DFT-PBEsol predicts that neutral V_Ge in SiGe [Pmma, orthorhombic] (Ge-rich limit, 32-atom supercell) has a formation energy of 2.99 eV.
DFT-PBE gives neutral V_B in AlB2-type magnesium diboride (B-rich limit, 24-atom supercell) (remark: doubtful: it includes the strain energy of another functional's geometry) a formation energy of 1.96 eV.
DFT-PBE gives neutral V_S (site 2 of 3) in a sheet of W4SeS7 (36-atom supercell, referenced to the pure elements) (remark: doubtful: it includes the strain energy of another functional's geometry) a formation energy of 2.84 eV.
DFT-PBE gives neutral Li_i in tetragonal hafnium dioxide (O-rich limit, 24-atom supercell) (remark: doubtful: it includes the strain energy of another functional's geometry) a formation energy of 2.65 eV.